Calculated properties

crystal; space group; case; method; remark; result; experiment
CoLi2O2S2Sr2; I4/mmm, #139; +0.75% axial strain in the [001] direction; MACE-MPA-0 (machine-learned potential); doubtful: it relaxed to a cell whose proportions differ from the given one's by over 8%; V/N 16.2 Å^3/atom; -
CrNZr2; R-3m, #166; -; DFT-PBEsol; -; "polycrystalline P-wave velocity 5.605 km s⁻¹; S-wave velocity of the polycrystalline material 2.996 km s⁻¹; elastic-constant Debye temperature TD 404.4 K"; -
K2LiSb; R3m, #160; -; DFT-r2SCAN; doubtful: two programs disagree under PBEsol; V/N 33.5 Å^3/atom; -
AcZn2VN4; I-42m; -1% uniaxial strain along [001]; DFT-r2SCAN; without LO-TO splitting; highest Γ-point phonon frequency 790 cm^-1; -
Bi2Te3; R3m, #160; -; rVV10; -; calculated minimum direct band gap 0.172 eV; Bi2Te3 (R-3m): smallest direct gap = 0.18 eV
Ag2CaSSiTe3; Cm, #8; -; DFT-r2SCAN; -; reciprocal of the direction-averaged inverse hole effective mass 0.503 mₑ; -
CaGeOSr2; P4/mmm, #123; -; AM05; doubtful: it includes the strain energy of another functional's geometry; ΔE_mix vs. Pm-3m Ca3GeO and Pm-3m Sr3GeO 19.31 meV atom⁻¹; -
Ag2Ga3LiO6; C2/m, #12; -; DFT-HSE06; -; compression modulus 145 GPa; -
hexagonal ErSi2; -; -; MACE-MPA-0 (machine-learned potential); "not the ground state; without LO-TO splitting"; highest Γ-point phonon frequency 380 cm^-1; -
Al4Ga2Sr; Cmmm, #65; -; PET-OMAD-S (machine-learned potential); -; lowest ω_opt(Γ) (< 0 if imaginary) 74.93 cm^-1; -
CdPbSSe; P6_3mc, #186; fixed HgCdSSe cell; PET-OMat-S (machine-learned potential); without LO-TO splitting; highest Γ-point phonon frequency 306 cm^-1; -
Mo3S6Te2W; P3m1, #156; (0001) in-plane biaxial strain of +2.4%, no out-of-plane cell relaxation; rVV10; doubtful: the gap is so narrow that the bands may be crossed or inverted; calculated band gap 0.11 eV; -
Co3FePt2; P2/m, #10; -; DFT-r2SCAN; -; largest on-site spin moment 3.075 Bohr magnetons; -
Cd3S3TeZn; Pm, #6; (010) in-plane biaxial strain of +1%; Stillinger-Weber (force field); -; lowest ω_opt(Γ) (< 0 if imaginary) 78.48 cm^-1; -
Hf2S; P63/mmc; -; DFT-r2SCAN; -; V/N 19.4 Å^3/atom; -
Ba2AgCu; R3m; -1% biaxial strain in the (11-20) plane; r2SCAN+rVV10+SOC; -; "near-Fermi-level density of states (DOS, window half-width ≈ 0.2 eV) 0.687 states/eV per atom; average band velocity magnitude at EF 3.627 10⁵ m/s; total energy per atom referenced to zero strain 0.777 meV atom⁻¹; average in-plane stress (σxx + σyy)/2 (tensile > 0) -0.329 GPa"; -